Computed values

Calculations on Fe diffusion by exchange with a vacancy in nickel monoaluminide (NiAl) [Pm-3m] (replacing aluminum, with an aluminum-site vacancy as its partner) with RPBE on r²SCAN geometries (remark: not checked against measurements) yield a vacancy–solute binding energy, positive for attraction of 0.02 eV.

Calculations on Au diffusion by exchange with a vacancy in hafnium mononitride (HfN) [Fm-3m] (replacing hafnium, with a hafnium-site vacancy as its partner) with RPBE on r²SCAN geometries (remark: not checked against measurements) yield a vacancy–solute binding energy, positive for attraction of 1.00 eV.